Calculations on Sc3Ir4P4 (space group Immm) with DFT-r2SCAN yield a nearest neighbours (Ir–P) of 2.28 Å and a nearest neighbours (Sc–P) of 2.78 Å. Calculations on Rb₄ThMo₄O₁₆ (space group C2/c) with DFT-r2SCAN yield a nearest neighbours (Mo–O) of 1.73 Å, a nearest neighbours (Th–O) of 2.32 Å and a nearest neighbours (Rb–O) of 2.82 Å. With r2SCAN+U, we obtain for Sr₂NpVO₆ (space group P2₁/c) a nearest neighbours (V–O) of 1.99 Å, a nearest neighbours (Np–O) of 2.09 Å and a nearest neighbours (Sr–O) of 2.54 Å. Calculations on YPuO₅ (space group C2/c) with DFT-r2SCAN yield a nearest neighbours (Pu–O) of 1.87 Å and a nearest neighbours (Y–O) of 2.24 Å. With r2SCAN+rVV10, we obtain for MnTa₂Se₅ (space group Cmcm) a nearest neighbours (Mn–Se) of 2.38 Å and a nearest neighbours (Ta–Se) of 2.55 Å. Calculations on Sm₂AlGe₃ (space group Pnma) with DFT-r2SCAN yield a nearest neighbours (Ge–Ge) of 2.54 Å, a nearest neighbours (Al–Ge) of 2.56 Å and a nearest neighbours (Sm–Ge) of 3.02 Å. With r2SCAN+U, we obtain for La₃PuO₇ (space group Cmcm) a nearest neighbours (Pu–O) of 2.11 Å and a nearest neighbours (La–O) of 2.35 Å. Calculations on LiIr(SO₄)₂ (space group C2/m) with DFT-r2SCAN yield a nearest neighbours (S–O) of 1.43 Å, a nearest neighbours (Li–O) of 1.97 Å and a nearest neighbours (Ir–O) of 2.04 Å. With DFT-r2SCAN, we obtain for Hf₃Cu₈ (space group Pnma) a nearest neighbours (Cu–Cu) of 2.38 Å and a nearest neighbours (Hf–Cu) of 2.62 Å. Calculations on Pb₂OClF (space group Cmme) with DFT-r2SCAN yield a nearest neighbours (Pb–O) of 2.32 Å, a nearest neighbours (Pb–F) of 2.52 Å and a nearest neighbours (Pb–Cl) of 3.14 Å. With DFT-r2SCAN, we obtain for CaYCuSi₃ (space group Fmmm) a nearest neighbours (Cu–Si) of 2.26 Å, a nearest neighbours (Y–Si) of 3.09 Å and a nearest neighbours (Ca–Si) of 3.11 Å. Calculations on YAg4Si2 (space group Cmmm) with DFT-r2SCAN yield a nearest neighbours (Si–Si) of 2.29 Å, a nearest neighbours (Ag–Si) of 2.56 Å and a nearest neighbours (Y–Si) of 3.13 Å. With r2SCAN+rVV10, we obtain for C4H26B14N4O26 (space group P-1) a nearest neighbours (H–O) of 0.98 Å, a nearest neighbours (H–N) of 1.03 Å, a nearest neighbours (C–H) of 1.09 Å and a nearest neighbours (B–O) of 1.35 Å. With DFT-r2SCAN, we obtain for Au₂InSn (space group Pm) a nearest neighbours (Au–Sn) of 2.80 Å and a nearest neighbours (Au–In) of 2.81 Å. Calculations on CeAuPb (space group P6₃/mmc) with DFT-r2SCAN yield a nearest neighbours (Au–Pb) of 2.80 Å and a nearest neighbours (Ce–Pb) of 3.42 Å. Calculations on Tl₃TbBi₂S₆ (space group C2/m) with r2SCAN+rVV10 yield a nearest neighbours (Tb–S) of 2.77 Å, a nearest neighbours (Bi–S) of 2.83 Å and a nearest neighbours (Tl–S) of 3.17 Å. With DFT-r2SCAN, we obtain for K3NaZr2O6 (space group C2/m) a nearest neighbours (Zr–O) of 2.13 Å, a nearest neighbours (Na–O) of 2.41 Å and a nearest neighbours (K–O) of 2.57 Å. With r2SCAN+U, we obtain for CoMnTeO₆ (space group P4₂nm) a nearest neighbours (Mn–O) of 1.91 Å, a nearest neighbours (Te–O) of 1.93 Å and a nearest neighbours (Co–O) of 2.02 Å. With DFT-r2SCAN, we obtain for LiTlPbF₆ (space group P312) a nearest neighbours (Li–F) of 2.05 Å, a nearest neighbours (Tl–F) of 2.17 Å and a nearest neighbours (Pb–F) of 2.47 Å. Calculations on Cu2HgI5 (space group P1) with r2SCAN+rVV10 yield a nearest neighbours (Cu–I) of 2.54 Å and a nearest neighbours (Hg–I) of 2.70 Å. Calculations on Zr₂Pd₉Sb (space group P4/mmm) with DFT-r2SCAN yield a nearest neighbours (Zr–Pd) of 2.80 Å, a nearest neighbours (Pd–Pd) of 2.81 Å and a nearest neighbours (Pd–Sb) of 2.83 Å. With r2SCAN+U, we obtain for Y₂NpO₆ (space group P4₂/mnm) a nearest neighbours (Np–O) of 2.07 Å and a nearest neighbours (Y–O) of 2.25 Å. Calculations on LaZrAsO (space group P4/nmm) with DFT-r2SCAN yield a nearest neighbours (La–O) of 2.42 Å and a nearest neighbours (Zr–As) of 2.72 Å. Calculations on AlGeI (space group Cmcm) with r2SCAN+rVV10 yield a nearest neighbours (Al–Ge) of 2.45 Å and a nearest neighbours (Al–I) of 2.71 Å. With DFT-r2SCAN, we obtain for AcRhSbO₆ (space group P3̄1c) a nearest neighbours (Rh–O) of 2.00 Å, a nearest neighbours (Sb–O) of 2.00 Å and a nearest neighbours (Ac–O) of 2.53 Å. With DFT-r2SCAN, we obtain for SrMg₅ (space group P6/mmm) a nearest neighbours (Mg–Mg) of 3.08 Å and a nearest neighbours (Sr–Mg) of 3.58 Å. With DFT-r2SCAN, we obtain for Y₂RhAu (space group P4/mmm) a nearest neighbours (Y–Au) of 3.03 Å and a nearest neighbours (Y–Rh) of 3.03 Å. Calculations on Cs2CuBr4 (space group Pnma) with r2SCAN+U+rVV10 yield a nearest neighbours (Cu–Br) of 2.36 Å and a nearest neighbours (Cs–Br) of 3.58 Å. Calculations on lithium tetraiodoindate (LiInI₄) (space group P2₁/c) with r2SCAN+rVV10 yield a nearest neighbours (In–I) of 2.71 Å and a nearest neighbours (Li–I) of 2.89 Å. Calculations on KGdMo2O8 (space group P-1) with DFT-r2SCAN yield a nearest neighbours (Mo–O) of 1.72 Å, a nearest neighbours (Gd–O) of 2.31 Å and a nearest neighbours (K–O) of 2.64 Å. Calculations on ScTi₂InN (space group P4/mmm) with DFT-r2SCAN yield a nearest neighbours (Ti–N) of 2.09 Å, a nearest neighbours (Sc–N) of 2.24 Å and a nearest neighbours (Sc–In) of 2.96 Å. With DFT-r2SCAN, we obtain for La4AgZn (space group P4/mmm) a nearest neighbours (La–Zn) of 3.23 Å and a nearest neighbours (La–Ag) of 3.29 Å.